Simulation summary

HBr* → Br* + H* on Br-precovered Mo(110) (3.6 Br atoms/nm²), 1.12 nm² surface supercell; rev-vdW-DF2 (remark: this method missed its lab check on clean surfaces' barriers; the saddle is mainly another motion than the bond's breaking; the clean surface's value is doubtful); energy of the transition state less that on the clean surface, both relative to the gas: -0.08 eV
reaction Ru(EtCp)(dmpd)* → Ru(dmpd)* + (EtCp)* on Ru(0001) precovered with 0.6 dmpd per nm², 1.59 nm² cell, dmpd: 2,4-dimethylpentadienyl; optB88-vdW//rev-vdW-DF2 (remark: the same calculation in rev-vdW-DF2 missed its lab check on clean surfaces' barriers; DFT didn't follow the whole path; the saddle is mainly another motion than the bond's breaking; it binds differently on the clean surface; the clean surface's value is doubtful); energy of the transition state less that on the clean surface, both relative to the gas: 0.38 eV